crystal; space group; system; functional; remark; result
In3AlAs2Sb2; Cmm2, #35; -1% uniaxial strain parallel to [010]; DFT (r2SCAN); without LO-TO splitting; top optical phonon 310 cm⁻¹
V3S3SeTe2; Cm, #8; -; TASK; -; largest spin moment on one atom 1.338 μB
Hf3SiC; Pm-3m, #221; -; DFT (LDA); -; volume 16.4 Å³ per atom
SeAs2O6F2; P-3, #147; -; rVV10; -; mean electron mass 0.71 electron masses